HSE06 on r²SCAN geometries run on additional nickel atom in the amorphous Al2SiO5 matrix, 0 charge state, average over supercells (remark: not checked against measurements; a learned potential made the glass) finished: Em for migration 10 Å away from the lowest-energy site = 1.68 eV
r²SCAN+rVV10 on r²SCAN geometries run on additional cobalt atom in the amorphous La2O3 matrix, +1 charge state, average over supercells (remark: not checked against measurements; a learned potential made the glass; the glass settles at the lowest site, which raises the barrier; a lower path may be missing) finished: Em for migration 10 Å away from the lowest-energy site = 2.81 eV
HSE06 on r²SCAN geometries run on Zr_i in a-SiN:H ([H] = 20 at.%), 0 charge state, average over supercells (remark: not checked against measurements; the glass is a bond-switching model; a lower path may be missing; a saddle is unconfirmed; the guest binds to a flaw of the glass in some cells) finished: Em for migration 10 Å away from the lowest-energy site = 5.20 eV
DFT-r2SCAN run on an extra Sr atom in amorphous La2O3, charge +2, mean over cells (remark: not checked against measurements; a learned potential made the glass; a saddle is unconfirmed; the glass settles at the lowest site, which raises the barrier) finished: Em for migration 10 Å away from the lowest-energy site = 6.59 eV